Computed values

Within r2SCAN meta-GGA, Al9Rh3Mg2 (space group C2/c, #15) is found to have a plasma frequency ωp of 3.38 eV, a root-mean-square Fermi velocity of 4.60 ×10⁵ m/s, a ρλ of 21.9 ×10⁻¹⁶ Ω m², a ħω_p,min of 2.35 eV, an ωp,max of 3.89 eV and a ρλ product along the best axis of 17.9 ×10⁻¹⁶ Ω m².
Within r2SCAN meta-GGA, L12 FePt3 (space group Pm-3m) is found to have an unscreened plasma energy of the conduction electrons of 4.28 eV, a LSPR quality factor −ε′/ε″ (λ = 633 nm) of 0.46, a solar absorptivity of the opaque material of 29 %, a T_lum (film thickness 10 nm) of 11 % and an average interband ε₂ between 800 and 2500 nm of 67.
Within r2SCAN meta-GGA, Bi2Pd7SbAs2 (space group I4/mmm, #139) is found to have a ρλ figure of merit along the worst transport axis of 78.9 ×10⁻¹⁶ Ω m².
Within r2SCAN meta-GGA, AgRb2F6 (space group C2/m, #12) is found to have a volume per atom of 16.5 Å^3/atom.
CsSb2Br7 (space group P-1, #2) was studied in r2SCAN+rVV10 shifted to the HSE06 gap, where its static index of refraction (electronic only) equals 2.17, its high-frequency dielectric constant ε∞ equals 4.71, its 589 nm refractive index equals 2.31, its Δn(λ → ∞) equals 0.055, its refractive-index anisotropy at 589 nm equals 0.074 and its Abbe no. equals 11.
Within r2SCAN meta-GGA, barium tetrapolyphosphate (space group P1, #1) is found to have a stiffness coefficient c44 of 24.0 GPa, a stiffness coefficient c55 of 23.8 GPa, a stiffness coefficient c66 of 35.5 GPa, a stiffness coefficient c14 of 5.5 GPa, a stiffness coefficient c15 of 0.1 GPa and a stiffness coefficient c16 of 2.6 GPa.
RaTe3 (space group P-421m) was studied in r2SCAN+rVV10, where its volume per atom equals 36.8 Å^3/atom.
Within r2SCAN meta-GGA, Ir3Ta2Mg2 (space group R-3m, #166) is found to have a reflectance (λ = 450 nm) of 43 %, a reflectance (λ = 550 nm) of 48 %, a reflectance (λ = 633 nm) of 49 % and a reflectance (λ = 650 nm) of 48 %.
Ga2Ir2Ti (space group Pmmn, #59) was studied in r2SCAN meta-GGA, where its C_abs/V of a small sphere in water (400–700 nm) equals 11 μm²/μm³ and its C_abs/V of a small sphere in water (700–1350 nm) equals 4.9 μm²/μm³.
CdK2SiO4 (space group Pca21, #29) was studied in r2SCAN meta-GGA, where its electron occupation of the 2p subshell per oxygen atom equals 5.3 and its centroid of the occupied O 2p PDOS (E_VBM = 0) equals -1.81 eV.
Pu3Sr5O12 (space group P-62m, #189) was studied in r2SCAN meta-GGA, where its formation enthalpy equals -3.23 eV per atom.
Sr2Sc2O5 (space group C2/m) was studied in r2SCAN meta-GGA, where its Pugh ratio (K/G) equals 1.91, its longitudinal sound velocity equals 5.87 km/s, its transverse acoustic velocity equals 3.26 km/s, its average sound speed v_avg equals 3.63 km/s, its characteristic Debye temperature Θ equals 441 K and its theoretical minimum κL equals 1.1 W/mK.
TaAmSr2O6 (space group P21/c, #14) was studied in r2SCAN meta-GGA, where its net magnetic moment μ equals 0.60 Bohr magnetons per atom.
Within r2SCAN meta-GGA, Sr2MgAu4In3 (space group P-4m2) is found to have an average Bader charge of Sr of 1.45 e, an average Bader charge of Mg of 1.48 e, an average Bader charge of Au of -1.33 e and an average Bader charge of In of 0.31 e.
Within r2SCAN meta-GGA, ordered IrGe0.5Si0.5 (space group P21/c, #14) is found to have a ρλ figure of merit along the worst transport axis of 30.3 ×10⁻¹⁶ Ω m².
Y4Pd3Au (space group Pmm2) was studied in r2SCAN meta-GGA, where its average Bader charge of Y equals 1.67 e, its average Bader charge of Pd equals -1.65 e and its average Bader charge of Au equals -1.75 e.